Calculated properties

compound  symmetry  case  functional  remark  result
monoclinic ZrO2  P21/c  C on O's site next to C on O's site, charge +2, on the O site with 3 Zr at 2.05 to 2.16 Å, atom: Zr with 5 O at 2.04 to 2.14 Å and 2 C at 2.36 to 2.38 Å, 2.4 Å from the defect  PBEsol ΔSCF on r2SCAN geometries  such values missed their lab check, which had only other elements  Zr 3d core-level shift (CLS) referenced to the ideal bulk crystal 0.36 eV
amorphous ZrO2/amorphous Al2O3 heterostructure  -  Zr atom (bonded to 7 O at 2.08 to 2.40 Å; 6.0 Å into the amorphous ZrO2 from the interface) in a stack  PBEsol ΔSCF on HSE06 geometries  atoms' shifts narrowly missed their lab check; one small model of the interface  Zr 3d BE shift (reference: mean peak position inside the amorphous ZrO2 film) -0.05 eV; Zr 3d XPS shift (initial-state part, referenced to the average peak position inside the amorphous ZrO2 film) -0.03 eV; final-state contribution to the Zr 3d core-level shift relative to the mean line inside the amorphous ZrO2 -0.02 eV